{"compound": "Ba3Ni3Ga8", "space_group": "Immm", "method": "r²SCAN", "bandwidth of hyperbolic dispersion [eV]": 0.00, "average interband dielectric loss factor ε″ over the 800–2500 nm band": 30}
{"compound": "ytterbium palladium germanide (YbPd₂Ge₂)", "space_group": "I4/mmm", "method": "r²SCAN", "bandwidth of hyperbolic dispersion [eV]": 0.00, "average interband dielectric loss factor ε″ over the 800–2500 nm band": 37}
{"compound": "BaMg5Pd2", "space_group": "Immm", "method": "r²SCAN", "bandwidth of hyperbolic dispersion [eV]": 0.00, "average interband dielectric loss factor ε″ over the 800–2500 nm band": 43}
{"compound": "lanthanum ruthenium silver carbide (La₂RuAgC)", "space_group": "P4/mmm", "method": "r²SCAN", "bandwidth of hyperbolic dispersion [eV]": 0.00, "average interband dielectric loss factor ε″ over the 800–2500 nm band": 20}
{"compound": "intermetallic La₂YAg₂", "space_group": "P4/mbm", "method": "r²SCAN", "bandwidth of hyperbolic dispersion [eV]": 0.00, "average interband dielectric loss factor ε″ over the 800–2500 nm band": 48}
{"compound": "intermetallic Sr₂MgZn₃In₄", "space_group": "P4̄m2", "method": "r²SCAN", "bandwidth of hyperbolic dispersion [eV]": 0.00, "average interband dielectric loss factor ε″ over the 800–2500 nm band": 18}
{"compound": "Pr3Tl5", "space_group": "Cmcm", "method": "r²SCAN", "bandwidth of hyperbolic dispersion [eV]": 0.00, "average interband dielectric loss factor ε″ over the 800–2500 nm band": 38}
{"compound": "intermetallic Ta₃Nb₂In", "space_group": "C2/m", "method": "r²SCAN", "bandwidth of hyperbolic dispersion [eV]": 0.00, "average interband dielectric loss factor ε″ over the 800–2500 nm band": 57}
{"compound": "intermetallic BaCaZn", "space_group": "I4mm", "method": "r²SCAN", "bandwidth of hyperbolic dispersion [eV]": 0.00, "average interband dielectric loss factor ε″ over the 800–2500 nm band": 31}
{"compound": "CaAlB14", "space_group": "Imma", "method": "r²SCAN", "bandwidth of hyperbolic dispersion [eV]": 0.26, "average interband dielectric loss factor ε″ over the 800–2500 nm band": 7.5}
{"compound": "Mg6AgZn", "space_group": "I4/mmm", "method": "r²SCAN", "bandwidth of hyperbolic dispersion [eV]": 0.00, "average interband dielectric loss factor ε″ over the 800–2500 nm band": 58}
{"compound": "silver tin selenide (AgSn₃Se₆)", "space_group": "R3", "method": "r2SCAN+rVV10", "bandwidth of hyperbolic dispersion [eV]": 0.11, "average interband dielectric loss factor ε″ over the 800–2500 nm band": 6.8}
{"compound": "calcium yttrium rhodium arsenide (CaYRh₂As₂)", "space_group": "P3̄m1", "method": "r²SCAN", "bandwidth of hyperbolic dispersion [eV]": 0.93, "average interband dielectric loss factor ε″ over the 800–2500 nm band": 18}
{"compound": "1T-TaSe2", "space_group": "P-3m1", "method": "r2SCAN+rVV10", "bandwidth of hyperbolic dispersion [eV]": 0.39, "average interband dielectric loss factor ε″ over the 800–2500 nm band": 14}
{"compound": "thallium copper protactinium sulfide (TlCuPaS₄)", "space_group": "P2₁/m", "method": "r²SCAN", "bandwidth of hyperbolic dispersion [eV]": 0.54, "average interband dielectric loss factor ε″ over the 800–2500 nm band": 2.5}
{"compound": "Y8GeSe3S4", "space_group": "R-3m", "method": "r²SCAN", "bandwidth of hyperbolic dispersion [eV]": 0.00, "average interband dielectric loss factor ε″ over the 800–2500 nm band": 21}
{"compound": "cobalt palladium germanide (CoPdGe₄)", "space_group": "R3̄m", "method": "r²SCAN", "bandwidth of hyperbolic dispersion [eV]": 0.00, "average interband dielectric loss factor ε″ over the 800–2500 nm band": 34}
{"compound": "intermetallic Sr₅Pt₂Au", "space_group": "I4/mcm", "method": "r²SCAN", "bandwidth of hyperbolic dispersion [eV]": 0.00, "average interband dielectric loss factor ε″ over the 800–2500 nm band": 26}
{"compound": "intermetallic Ni₉CuZn₂", "space_group": "P4/mmm", "method": "r²SCAN", "bandwidth of hyperbolic dispersion [eV]": 0.00, "average interband dielectric loss factor ε″ over the 800–2500 nm band": 47}
{"compound": "intermetallic YNi₃Ga₂", "space_group": "P6/mmm", "method": "r²SCAN", "bandwidth of hyperbolic dispersion [eV]": 0.00, "average interband dielectric loss factor ε″ over the 800–2500 nm band": 31}
{"compound": "zinc aluminum silicide (ZnAl₁₄Si)", "space_group": "Amm2", "method": "r²SCAN", "bandwidth of hyperbolic dispersion [eV]": 0.00, "average interband dielectric loss factor ε″ over the 800–2500 nm band": 115}
{"compound": "titanium nitride (Ti₄N₃)", "space_group": "I4/mmm", "method": "r²SCAN", "bandwidth of hyperbolic dispersion [eV]": 0.00, "average interband dielectric loss factor ε″ over the 800–2500 nm band": 41}
{"compound": "intermetallic ScIrGa₄Al", "space_group": "P4/mmm", "method": "r²SCAN", "bandwidth of hyperbolic dispersion [eV]": 0.00, "average interband dielectric loss factor ε″ over the 800–2500 nm band": 32}
{"compound": "calcium zirconium sulfide (CaZr₄S₈)", "space_group": "C2/m", "method": "r²SCAN", "bandwidth of hyperbolic dispersion [eV]": 0.98, "average interband dielectric loss factor ε″ over the 800–2500 nm band": 0.63}